Computed values

compound & space group & system & method & remark & result \\
\hline
O vacancy close to the Ge(001)/Al2O3 interface & - & 0.4 Å into the amorphous Al2O3 from interface 1, the upper (001) face of Ge against Al2O3, total charge +1, reaction: H in the O vacancy → the vacancy + H on a nearby anion & DFT-r2SCAN & one path at one site in one model; an end point may not be fully relaxed; may include a change elsewhere in the stack; the products have a lower arrangement; HSE06 and r2SCAN have different tops; not checked against measurements & reverse energy barrier 1.27 eV \\
Rh(CO)2 adsorbed on Rh(100) & - & - & r²SCAN+rVV10//rev-vdW-DF2 & the same calculation in rev-vdW-DF2 missed its lab check & ΔE_form (ref. Rh(s), CH4(g), H2O(g), H2(g)) 2.31 eV \\
the reaction SiCl2N(CH3)2* → SiClN(CH3)2* + Cl* on Si/Ti-terminated Ti5Si3(0001) & - & - & harmonic transition-state theory on optB88-vdW//rev-vdW-DF2 & the same calculation in rev-vdW-DF2 missed its lab check on barriers; the program warned about an electronic state; the barrier may be too low, as DFT didn't follow the whole path & lg(k_fwd/s⁻¹) at 200 °C 3.3; lg(k_fwd/s⁻¹) at 300 °C 5.0; lg(k_fwd/s⁻¹) at 400 °C 6.2; log10 kb (s⁻¹ per site, unit coverages) at 300 °C -6.4 \\
one Pt interstitial in carbon-doped oxide (SiCOH) with one in four bridges being CH2 & - & charge state +1, averaged over the lowest-energy site in each cell & DFT-r2SCAN & the glass is a bond-switching model & Pt Bader charge -0.29 e; total magnetic moment 1 Bohr magnetons \\
the reaction Ru(C6H6)* + O* → Ru(cyclo[CCHCHCHCHCH])* + OH* on Ru(0001) & - & - & harmonic transition-state theory on optB88-vdW//rev-vdW-DF2 & the same calculation in rev-vdW-DF2 missed its lab check on barriers; an adsorbate's ring lies on the surface, and has nearly left its metal & log10 kb (s⁻¹ per site, unit coverages) at 300 °C 3.3 \\
gaseous ScI2 & - & name: scandium diiodide & binary-encounter-Bethe (BEB) theory on G0W0 levels//ωB97X-D3(BJ) & not checked against measurements & electron-impact ionization rate constant (Maxwellian EEDF, Te = 2 eV) 1.1e-15 m³/s; electron-impact ionization rate constant (Maxwellian EEDF, Te = 3 eV) 7.5e-15 m³/s; electron-impact ionization rate constant (Maxwellian EEDF, Te = 5 eV) 3.9e-14 m³/s; electron-impact ionization rate constant (Maxwellian EEDF, Te = 10 eV) 1.5e-13 m³/s \\
diffusion of the interstitial C along the coincidence interface of tetragonal MoSi2(110) with β-Si3N4(0001) & - & matched at 3:1 surface cells, rotated by 29.9°, Si3N4 strained by 3.1% and 2.8% & DFT-r2SCAN & this method missed its lab check; an idealized interface & E_segr vs the same defect in bulk MoSi2 (<0 = bound) -4.86 eV \\
hydroxylated (-111)-oriented monoclinic HfO2 surface with 2.3 × 10¹⁴ terminal and 2.3 × 10¹⁴ bridging OH per cm² & - & band of the O-H stretch of hydrogen-bonded OH bonded to two Hf (one mode per cell) at the reacting site before the step OH* + MeSO3H → O3SMe* + H2O, 1.3 nm² surface cell & r²SCAN+rVV10 & - & mean internuclear distance r of the bonds taking part in the stretch 0.997 Å; longitudinal Cartesian force constant between the bonded atoms 34.0 eV/Å²; HB length (H...O) 1.73 Å \\
ferroelectric LN & - & Pt_Nb & DFT-r2SCAN & this charge state isn't settled & nearest-neighbour distance dNN of Pt (neighbour: O), charge -3 2.09 Å; platinum displacement from the lattice site in the -3 charge state 0.15 Å \\
TiAlN2 & I41/amd, no. 141 & Cl bound to the N vacancy, Cl environment Al_3Ti_3N_2 & r²SCAN+rVV10 on rescaled r²SCAN geometries & not checked against measurements; the small cell strains the interstitial, raising its energy & binding energy Eb between the vacancy and the Cl interstitial (zero-point vibrations omitted, positive if binding is favourable) 6.50 eV; trapping energy of interstitial chlorine at the vacancy (positive if trapping is favourable, including r2SCAN zero-point energy) 6.50 eV \\
Mo & Im-3m & cleavage through a sheet of Nb on Mo sites in the (100) plane, 2.52 Nb per nm² or 1 per 4 primitive cells of the plane, neutral cell, cut between atomic planes 1.58 Å apart & r²SCAN+rVV10 on r²SCAN geometries & the same calculation in r2SCAN missed its lab check; may be of another magnetic state; r2SCAN probably overstates the clean faces' magnetism & change in relaxed work of separation per Nb atom (bulk-to-surface segregation energy, negative if embrittling) -0.12 eV; relative change in relaxed cleavage energy compared with the pristine crystal -0.7 % \\
clean (110) surface of InP & - & reaction CBr4(g) → CBr3* + Br* (dissociative adsorption; CBr3 goes to the P atom and Br to the In atom) at two top atoms that face each other across a trough (bare In and bare P), 1.47 nm² supercell & r²SCAN+rVV10 & not checked against measurements; other bonds change too & E_rxn (product vs. separated reactants) -2.12 eV \\
amorphous indium-zinc oxide (2:1 In:Zn) & - & O atom (bonded to 2 In and 2 Zn; to 2 In and 1 Zn without the defect; 1.58 Å from the defect) at an O vacancy (charge +2; the missing O was bonded to 2 In and 1 Zn; nearest metals Zn at 1.5 Å, In at 2.1 Å, Zn at 2.7 Å, In at 2.9 Å and Zn at 3.1 Å) & HSE06 on r²SCAN geometries & such values missed their lab check; a learned potential made the glass; the sign means little, as η is near 1 & ¹⁷O quadrupolar coupling constant C_Q 4.15 MHz \\
4H-carborundum & - & Pt_i, 4H polytype, charge +1, spin 1/2, about C1 symmetry, nucleus: Pt with 3 C at 1.93 to 2.18 Å and 4 Si at 2.14 to 2.53 Å, part of the defect, 1.93 Å from the atom with the most spin & r²SCAN on HSE06 geometries & - & net unpaired spin inside the atomic Voronoi polyhedron 0.145 electrons \\
NH2/NH-terminated β-Si3N4(0001) with 6.0 NH2 nm⁻² and 6.0 NH nm⁻² & - & C atom (in C6H19HfN4; bonded to 3 H and N; one of 2 alike) of the adsorbed product of the step N-Hf(NEtMe)3* + N2H4 → N-Hf(NEtMe)2(NHNH2)* + HNEtMe (earlier: Hf(NEtMe)4 binds at N-H and loses NEtMe as HNEtMe), adsorption density 0.67 nm⁻² & r²SCAN ΔSCF on r²SCAN+rVV10 geometries & not checked against measurements; the product may have lower forms & core-level C 1s binding-energy shift relative to C bonded to 3 H and N in gaseous Hf(NEtMe)4, a mean over 4 such atoms -1.42 eV; ΔBE_initial(C 1s) vs. C bonded to 3 H and N in gas-phase Hf(NEtMe)4, 4-atom mean -0.77 eV; C 1s CLS final-state contribution (ref. C bonded to 3 H and N, gaseous Hf(NEtMe)4, mean over 4 such atoms) -0.65 eV \\
titanium mononitride (TiN) & Fm-3m, no. 225 & brittle cleavage along a (100) sheet of Mn solutes occupying Ti lattice sites, Mn at 2.79 atoms per nm² = 1 per 4 primitive cells of the plane, no net charge, fracture between atomic planes spaced 2.12 Å, Ti+N-terminated on both sides & DFT-r2SCAN & - & decohesion stress at 2.2 Å opening without atomic relaxation 2.44 GPa \\
amorphous indium gallium zinc oxide with an atomic ratio of In:Ga:Zn = 3:1:2 & - & O atom (bonded to 2 In, 1 Ga and 1 Zn; 3.04 Å from the defect) at an O vacancy holding two H (charge 0; as two H on metals; the missing O was bonded to 4 In; nearest metals In at 2.1 Å, In at 2.2 Å, In at 2.5 Å, In at 2.5 Å and Ga at 3.6 Å) & DFT-r2SCAN & not checked against measurements; a learned potential made the glass; with the core hole its sign may differ & initial-state O 1s binding energy relative to the average for oxygen in the defect-free film 0.20 eV; O 1s binding energy shift in the initial-state approximation, relative to the same atom without the defect -0.07 eV \\
AlN(10-10) with one NH2 on each surface Al atom and one H on each surface N atom & - & N atom (in C3H10AlN2O; bonded to H, N and Al; accepting an H bond from N) of the adsorbed product of the step N-AlMe(OiPr)* + N2H4 → N-Al(OiPr)(NHNH2)* + CH4 (earlier: AlMe2(OiPr) monomer binds at N-H and loses Me as CH4), adsorption density 1.08 nm⁻² & HSE06 ΔSCF on r²SCAN+rVV10 geometries & its lab check passed, but had no case like this; the product may have lower forms & N 1s core ionization energy (relative to the vacuum level of the surface with no adsorbate, calibrated using one experimental peak) 402.78 eV; EB(N 1s) − EB(substrate N 1s) 1.84 eV \\
antimony tritelluride (Sb2Te3) & - & antimony recoil atom, Bi2Te3-type, 6 Te nearest neighbours, 140 atoms, 0 K, lattice fixed at r2SCAN+rVV10, PKA launched about 3° off [0001], 53° away from a bonded neighbour, passing 2.2 Å from the Te atom lying 4.8 Å ahead, one run with an 4.38 eV PKA & r²SCAN molecular dynamics & - & potential energy relative to the perfect crystal at 8.04 fs 0.09 eV; potential energy relative to the perfect crystal at 11.76 fs 0.20 eV; potential energy relative to the perfect crystal at 16.13 fs 0.37 eV; potential energy relative to the perfect crystal at 25.19 fs 0.84 eV; potential energy relative to the perfect crystal at 35.01 fs 1.40 eV; potential energy relative to the perfect crystal at 52.52 fs 1.95 eV \\
SiH3SiH2SiH2(ads) on TiSi2(111) (C54 phase, Si-terminated, precovered with C6H6 at 1.7 × 10¹⁴ cm⁻²) & - & supercell area of 1.82 nm² & RPBE//rev-vdW-DF2 & the same calculation in rev-vdW-DF2 missed its lab check on clean surfaces; an adsorbed state may be short-lived; the clean surface's cell may differ in width & ΔE_ads relative to the clean surface (positive = weaker adsorption) 0.00 eV \\
aqueous cleavage of the Si-Sb bond of SiH2(OH)-SbH2 (a cluster model of antimony-doped silicon) by HF with H3O⁺ & - & 3 more waters included explicitly, 1 mol dm⁻³ etchant with its components already associated, proceeds associatively & B3LYP-D4/C-PCM & this method missed its lab check & Gibbs free energy at 25 °C of the upper point relative to the lower point (points taken from the ωB97M-V barrier) 92.5 kJ mol⁻¹ \\
gas-phase silylation Ni(CH2CHCH2)Cp + SiHCl3 → Ni(SiCl3)Cp + CH3CHCH2 & - & - & PBE0-D3(BJ)//ωB97X-D3(BJ) & not checked against measurements; a ground state's spin is unsure & molar reaction enthalpy ΔrH at T = 298 K 28.1 kJ mol⁻¹ \\
Co substituting for Al at the Σ3 (112)[1-10] symmetric tilt grain boundary in L1_2 Al3Sc & - & one impurity atom per 1.64 nm² & DFT-r2SCAN & not checked against measurements & min E_seg vs. substitutional solute in bulk Al3Sc (E_seg < 0: segregation favored) -0.21 eV \\
clean W(110) & - & Cl atom (bonded to Ta, and to W of the surface; one of 2 alike) of intact adsorbed TaCl5, adsorption density 0.88 nm⁻² & RPBE ΔSCF on r²SCAN+rVV10 geometries & not checked against measurements; partly dissociated, with a bond stretched by over 18%; at best metastable, as a reacted form is lower & ΔEB(Cl 2p3/2) + Φ(adsorbate-free surface), relative to the average over 5 Cl bonded to Ta in gaseous TaCl5 -1.92 eV \\